Calculated properties

formula  symmetry  case  theory  remark  mean electron mass [electron masses]
CsCl-type cesium auride  -  +2.4% strain applied along the [001] axis  PBE  -  0.28
monoclinic Li2ZrO3  C2/c  +1.5% biaxial strain in the (001) plane  PBE  -  0.79
LaYScAlO₆  R3  biaxially strained by +2.4% in the (101̄0) plane  PBE  doubtful  3.97
Nb2Mo2O11  R-3m  -  LDA+U  -  0.62